DFT results

[HSE06 hybrid DFT] MgMnAu2, (110) film, about 9 Å thick, with Zn for the outermost Mg: theoretical band-gap energy = 0.00 eV
[r2SCAN meta-GGA] Ta3Nb4Mn [P4/mmm, No. 123]: a = 3.221 Å, c-axis lattice parameter = 13.17 Å, mass per unit volume = 11.78 g/cc, average nearest-neighbor distance = 2.786 Å, shortest interatomic distance d_min = 2.716 Å
[GAM] TaWMoP3 [R3, No. 146], point defect Zr_Ta, 1 in every 4 substituted: substitution energy E_sub = 0.08 eV
[r2SCAN meta-GGA] W2SnTe3SSe2, two-dimensional crystal: work function φ = 4.81 eV